Computed values

Task: estimate the DFT-r2SCAN result for Ta3Si (Cmcm).
Answer: magnetic moment per atom 0.0 μ_B/atom

Q: What does r²SCAN+rVV10 give for MgCoSb2 (P-3m1)?
A: The magnetic moment per atom is 0.0 μ_B/atom.

Q: What does r²SCAN+rVV10 give for W3Se5S5 (P1)?
A: The magnetic moment per atom is 0.0 μ_B/atom.

Task: estimate the r²SCAN+rVV10 result for Fe2Ni2PdAs4 (P2_1/m).
Answer: magnetic moment per atom 0.0 μ_B/atom

Task: estimate the r²SCAN+rVV10 result for Cu2HgRuSe4 (P2_1).
Answer: magnetic moment per atom 0.0 μ_B/atom

Q: What does DFT-r2SCAN give for CoNiCu3 (R-3m) (remark: the magnetic order is undecided)?
A: The magnetic moment per atom is 0.0 μ_B/atom.

Task: estimate the DFT-r2SCAN result for LaCoNi4 (P6/mmm).
Answer: magnetic moment per atom 0.5 μ_B/atom

Task: estimate the DFT-r2SCAN result for Ca3Zr4As3 (P4/nmm) (remark: the magnetic order is undecided).
Answer: magnetic moment per atom 0.0 μ_B/atom

Q: What does DFT-r2SCAN give for YMo2Mn (P-1) (remark: the magnetic order is undecided)?
A: The magnetic moment per atom is 0.1 μ_B/atom.

Q: What does DFT-r2SCAN give for BaZn4O5 (C2)?
A: The magnetic moment per atom is 0.0 μ_B/atom.

Q: What does DFT-r2SCAN give for Tl3Lu2CuCd3Zn3Mn2S13 (Cm)?
A: The magnetic moment per atom is 0.0 μ_B/atom.

Task: estimate the DFT-r2SCAN result for Hf3Tc4Zn (Im-3m).
Answer: magnetic moment per atom 0.0 μ_B/atom

Q: What does r²SCAN+U give for KCuVOF5 (Cc) (remark: the magnetic order is undecided)?
A: The magnetic moment per atom is 0.0 μ_B/atom.

Task: estimate the r²SCAN+rVV10 result for C3H (R-3m).
Answer: magnetic moment per atom 0.0 μ_B/atom

Q: What does r²SCAN+rVV10 give for La2MgS4 (I-42d)?
A: The magnetic moment per atom is 0.0 μ_B/atom.

Q: What does DFT-r2SCAN give for Mo5Si2 (Pmm2)?
A: The magnetic moment per atom is 0.0 μ_B/atom.